cubic VFeNiGe (F4̄3m) / optB86b-vdW / net magnetic moment 0.29 μB per atom
trigonal MgZn₅O₆ (P3m1) / HSEsol / calculated band gap 2.67 eV
orthorhombic Li₄MoFe₃P₄ (Amm2) / DFT (PBE) / longest distance from P to its first shell of neighbours 2.844 Å
In2TiAlSbAs3 (Cm) / DFT (PBEsol) / density 5.088 g/cm³ / mean distance to the nearest neighbour 2.540 Å / lattice constant a 13.65 Å / lattice constant b 4.224 Å / lattice constant c 7.520 Å / β of the conventional cell 101.4 °
tetragonal SrCaFe₂O₄ (I4/mmm) / DFT (PBE) / volume 12.8 Å³ per atom
rutile WO2 (P42/mnm) / WC / density of states within about 0.2 eV of the Fermi level 0.253 states/eV per atom
tetragonal K₂ZrWSe₆ (P4/mmm) / DFT (PBEsol) / density 5.211 g/cm³ / mean distance to the nearest neighbour 2.724 Å / lattice constant a 5.100 Å / lattice constant c 10.13 Å / mean distance from the Se site to its first shell of neighbours 2.528 Å
trigonal Cu₂CdSnO₄ (P3̄m1), -3% axial strain in the [11̄00] direction / DFT (PBEsol) (remark: doubtful) / density of states within about 0.2 eV of the Fermi level 0.421 states/eV per atom
tetragonal SnGe₂Te₃ (P4/mmm) / DFT (r2SCAN) / lattice constant a 4.331 Å / lattice constant c 18.33 Å / density 6.247 g/cm³ / mean distance to the nearest neighbour 3.009 Å / shortest distance from Sn to its first shell of neighbours 3.063 Å / longest distance from Sn to its first shell of neighbours 3.128 Å
rhombohedral Ga₄AlIn₃P₈ (R3m) / MACE-MPA-0 (machine-learned potential) / bulk modulus 76 GPa
hexagonal TlSe (P6₃/mmc), +1% equibiaxial strain in (0001) / DFT (PBEsol) / density of states within about 0.2 eV of the Fermi level 0.525 states/eV per atom / mean Fermi velocity 5.564 10⁵ m/s
orthorhombic HFeSe₂ (Pnnm), +1.5% equibiaxial strain in (100) / DFT (PBEsol) / net magnetic moment 0.20 μB per atom
trigonal Sc₂Ge₂Te₅ (P3̄m1), -0.5% equibiaxial strain in (112̄0) / DFT (LDA) (remark: doubtful) / mean electron effective mass 0.42 electron masses
hexagonal Mn₃Ge (P6₃/mmc) / PET-OMat-S (machine-learned potential) / volume 11.7 Å³ per atom
tetragonal Sn₂PbSi (P4̄m2) / DFT (LDA) (remark: without LO-TO splitting) / highest zone-center phonon frequency 320 cm⁻¹
tetragonal H₄ScNF₄ (I4/mcm) / PBE+D3(BJ) / calculated band gap 6.05 eV